Computed values

4H-carborundum (space group P63mc), (H_i + C_i) complex, 4H polytype, charge -1, C1 symmetry, local vibrational mode: the highest of 7 found about its light atoms, mainly a stretch of C-H by r2SCAN (remark: further local modes may be missing) -> anharmonic fundamental frequency in the independent-mode approximation 2821 cm⁻¹, first-overtone band position including anharmonicity 5482 cm⁻¹, anharmonic fundamental wavenumber with deuterium substituted for hydrogen 2096 cm⁻¹, anharmonic H/D frequency ratio 1.346, percentage change in wavenumber from harmonic to anharmonic -5.3 %
pristine cobalt (0001) substrate, surface Co atom (bonded to 9 Co, and to Mo of the adsorbate; 0.2 Å below the adsorbate-free surface's top heavy atom) beside reacted MoCl5 (split into Cl4Mo (on Co) and Cl (on Co)), at a coverage of 1.19/nm² by PBEsol ΔSCF on r²SCAN+rVV10 geometries (remark: its lab check passed, but had no case like this; other products may be lower; about the mean of a spin-split line) -> Co 2p3/2 chemical shift referenced to the substrate's own Co 2p3/2 line 0.25 eV
amorphous Al2O3 with 7.2 OH/nm², reaction [C6H5S]* + MoCl5 → Cl* + [C6H5S]MoCl4 at a full inhibitor layer of benzenethiol (bound by PhSH + OH* → C6H5S* + H2O; 2.7 per nm²), less one molecule per cell,, surface cell area 1.11 nm² by r²SCAN+rVV10 (remark: not checked against measurements; an unconfirmed saddle; one patch of a glass that a learned potential made; the slab has a lower form) -> TS energy relative to separated reactants -1.13 eV, activation barrier from the adsorbed state 0.56 eV
orthorhombic disilicon dinitride oxide (space group Cmc21), V_O, charge +2, atom: Si with 3 N at 1.65 Å, 2.2 Å from the defect by r²SCAN ΔSCF (remark: such values missed their lab check; the frozen core may make Si's shifts 10 to 20% too large) -> change in silicon 2p binding energy from its perfect-crystal value 1.67 eV, Si 2p BE shift due to initial-state effects, relative to the perfect lattice 1.89 eV, final-state contribution to the Si 2p core-level shift relative to the perfect crystal -0.22 eV
interfacial H in the Ir(111)/Ti-TiN(111) coincidence interface (Ti-terminated TiN), 1.02 nm² of interface per solute atom, surface cell ratio 16:13, relative rotation 13.9°, residual TiN strain 0.8% / 0.8% by r2SCAN (remark: this method missed its lab check; an idealized interface, with no sites tried inside the TiN; the conductor would break within itself first) -> Rice-Wang change in work of separation per solute atom, solute on the Ir fracture surface (negative if embrittling) -0.83 eV, solute-induced change in work of separation, with the solute on the Ir side after fracture -0.13 J/m²
product complex of the vapor-phase ligand redistribution Nb(CH3)3Cl2 + AlCl3 → Nb(CH3)2Cl3 + Al(CH3)Cl2, spin multiplicity 1 by ωB97M-V//ωB97X-D3(BJ) (remark: not checked against measurements) -> enthalpy minus the summed enthalpies of the isolated reactants, all at 298 K -63.3 kJ/mol
(-111) facet of monoclinic HfO2 hydroxylated to 2.3 terminal and 2.3 bridging OH sites per nm², band of the antisymmetric deformation of CH3 bonded to C (2 modes per cell) at the reacting site after the step OH* + EtSH → SEt* + H2O, 1.3 nm² surface cell by PBEsol (remark: not checked against measurements; the product may have lower forms) -> infrared intensity I_⊥ (per cell, field perpendicular to the surface plane) 6.7 km/mol
CH3CHC(ads) → CH2CHC(ads) + H(ads) on Si-terminated IrSi(011) (axes b < a < c) by rev-vdW-DF2 -> C-H bond length in the transition state (breaking bond) 1.68 angstrom, abs(ν_imag) at the TS, rigid slab 594 cm⁻¹, total net Bader charge of the adsorbed species in the TS geometry -0.57 e, ZPE correction to E_a,fwd -0.13 eV
amorphous SiO2 with 4.1 OH/nm², reaction CCTBA → Co2(CO)5(C6H10)* + CO (CCTBA = dicobalt hexacarbonyl tert-butylacetylene), surface cell area 1.45 nm² by r²SCAN+rVV10 (remark: one patch of a glass that a learned potential made; the slab has a lower form) -> length of the new Co-O bond in the product 2.09 angstrom
single In-for-Si substitution 4.9 Å under the mixed Ni–Si termination of NiSi(111), indexed with b < a < c by rev-vdW-DF2 (remark: this method missed its lab check on pure metals) -> substitutional impurity formation energy (μ_In set by gaseous InH3 minus 3/2 H2, μ_Si by bulk solid Si) -0.81 eV
clean (0001) surface of ruthenium, reaction Ru(cymene)(chd) → C16H21Ru* + H* (by C-H scission; Ru(cymene)(chd) = (1,3-cyclohexadiene)(p-cymene)ruthenium) at a full inhibitor layer of butanethiol (bound by BuSH → C4H9S* + ½ H2; 5.7 per nm²), less one molecule per cell,, surface cell area 1.57 nm² by r²SCAN+rVV10 (remark: not checked against measurements; an unconfirmed saddle) -> TS energy relative to separated reactants 0.44 eV, activation barrier from the adsorbed state 1.23 eV, TS energy on the inhibited surface relative to that on the uninhibited surface, each at its best site 2.81 eV
cubic gold (space group Fm-3m), exchange of a solute Mn atom with a neighboring Au vacancy, 2.92 Å hop along (0, 0.5, 0.5) in fractional coordinates by RPBE (remark: not checked against measurements) -> saddle-point energy relative to the initial state 0.55 eV